At the MS2 level, Y2AlSi2 [No. 71] ((001) biaxial strain, ε = -0.5%) shows a theoretical band gap of 0.00 eV.